Compound, System, Theory, Closest Hf-Rh separation at the solute atom [Å], q_Bader of the Hf solute [e], Voronoi volume of the Hf solute [Å³]
Hf solute at the Σ5(210)[001] STGB in fcc Rh, "most stable site, one solute atom per 0.81 nm²", r2SCAN, 2.67, 1.81, 16.1